DFT results

When La2PtGe6 in No. 8 is calculated with r2SCAN, the energy of formation is -0.6 eV/atom.

When MgZrF6 in P42/m is calculated with r2SCAN+rVV10, the density is 4.36 g/cm³, the energy above competing phases is 25 meV/atom and the cohesive energy is 5.62 eV/atom.

We ran r2SCAN on KNaS in No. 129 and found that its bulk modulus is 26 GPa.

We ran r2SCAN+rVV10 on Na3TlBr4 in Pmmm and found that its computed least direct gap is 3.29 eV.

We ran rev-vdW-DF2 on Zr2BrCl in No. 156 and found that its density is 5.33 g/cm³, its energy above competing phases is 62 meV/atom and its states at Fermi level is 0.73 per eV per atom.

When CsRhP in No. 129 is calculated with PBE, the density is 4.56 g/cm³, the cohesive energy is 3.95 eV/atom and the states at Fermi level is 0.66 per eV per atom.

When MgB2C2 in No. 64 is calculated with diffusion Monte Carlo on cohesion (with LDA's fixed nodes, against r2SCAN), the correction by diffusion Monte Carlo to the cohesive energy is -0.10 eV per atom.

We ran r2SCAN with spin-orbit coupling, self-consistent on ilmenite-type NaMnCl3 and found that its self-consistent anisotropy constant K in r2SCAN is -0.15 MJ/m³ and its self-consistent anisotropy energy per magnetic atom in r2SCAN is -0.107 meV.